Simulation summary

Within PBEsol ΔSCF on r2SCAN+rVV10 geometries, a Cl atom (bonded to 2 Al; one of 2 alike) of gaseous chlorodimethylaluminium dimer ([AlMe2Cl]2) (isolated molecule) (remark: its lab check passed, but lacked some of these elements) is found to have a core-level Cl 2p3/2 binding energy (from the vacuum level, calibrated to one measured line) of 206.03 eV and a core-level Cl 2p3/2 binding-energy shift (relative to Cl bonded to H in gaseous HCl) of -1.36 eV. A Cl atom (bonded to Hf; Cl-Hf 2.32 Å; one of 2 alike) of intact adsorbed HfCl4 on amorphous SiO2 with 4.1 Si-CH3 per nm² (coverage 0.69 per nm²) was studied in r2SCAN ΔSCF on r2SCAN+rVV10 geometries (remark: its lab check passed, but had no case like this; one small patch, and a learned potential made the glass; at best metastable, as a reacted form is lower), where its core-level Cl 2p3/2 binding energy (from the vacuum level of the adsorbate-free surface, calibrated to one measured line) equals 203.67 eV. A Cl atom (bonded to Si of the surface) of reacted SiCl2 (split into ClSi (on Ni and Si) and Cl (on Si)) on bare (010) surface of NiSi (space group Pnma, b < a and b < c) (coverage 0.89 per nm²) was studied in r2SCAN ΔSCF on r2SCAN+rVV10 geometries (remark: its lab check passed, but had no case like this; the thin slab distorts; the surface is metastable, as it has a lower form; other products may be lower), where its core-level Cl 2p3/2 binding energy (from the Fermi level, calibrated to one measured line) equals 198.60 eV. Within PBEsol ΔSCF on r2SCAN+rVV10 geometries, a Cl atom (bonded to 3 Ru of the surface; one of 2 alike) of reacted Cl2 (split into 2 × Cl (on Ru)) on Ru(0001)-p(2×2)-O (θ = 1/4, hcp sites) (coverage 0.99 per nm²) (remark: other products may be lower) is found to have a core-level Cl 2p3/2 binding energy (from the Fermi level, calibrated to one measured line) of 198.66 eV.